DFT (PBEsol) predicts that hcp Cd in P6₃/mmc has a DOS within ~0.2 eV of EF of 0.212 states/eV per atom, an average electron speed at the Fermi level of 14.49 10⁵ m/s, a GH of 20.61 GPa, an E_VRH of 54.93 GPa, an elastic constant C11 of 128.2 GPa and an elastic constant C12 of 58.04 GPa. Experiment gives it a shear modulus of 24.1 GPa, a Young's modulus of 55 GPa (close-packed hexagonal), a C11 of 121 GPa (hcp, single crystal) and a C12 of 39.3 GPa (hcp, 293 K).

WC gives beta-Sn in I41/amd (+2.4% biaxial strain in the (001) plane, other dimensions held) a lowest ω_opt(Γ) (< 0 if imaginary) of 45.86 cm⁻¹.